{"compound": "O vacancy in the near-interface region of the SiO2/4H-SiC stack with polar interfaces, model 3", "system": "a-SiO2, 5.3 Å from interface 1 with the Si-terminated (0001) face of 4H-SiC, 2-Si-bonded site", "method": "DFT (r2SCAN)", "remark": "one site in one model; shallow levels aren't counted", "lowest-formation-energy charge state with the Fermi level at the valence band edge of 4H-SiC [e]": 2, "stable charge state for E_F at the 4H-SiC conduction band minimum [e]": 0.00}